Calculated properties

* rhombohedral NiAuZn2Ge2 (#160), on the lattice of PtAuZn2Ge2: DFT-PBE electronic DOS in a window of about ±0.2 eV centered on the Fermi energy 0.378 states/eV per atom